DFT results

initially bare NiAl(110), after adsorbing 1.1 N per nm², 0.92 nm² cell by r2SCAN+rVV10 (remark: from a provisional projection) -> mean N-Al ICOHP (added N bonded to 3 Al and 2 Ni) -4.65 eV, mean N-Al bond order ICOBI (added N bonded to 3 Al and 2 Ni) 0.56, mean N-Ni ICOHP (added N bonded to 3 Al and 2 Ni) -2.50 eV, mean N-Ni bond order ICOBI (added N bonded to 3 Al and 2 Ni) 0.31
initially clean Al(111) after adsorption of 3.6 N atoms per nm², 0.83 nm² surface cell by r2SCAN+rVV10 (remark: a rebuilt layer, which a real surface needn't reach; from a provisional projection) -> mean N-Al ICOHP (added N bonded to 3 Al) -6.48 eV, mean N-Al bond order ICOBI (added N bonded to 3 Al) 0.78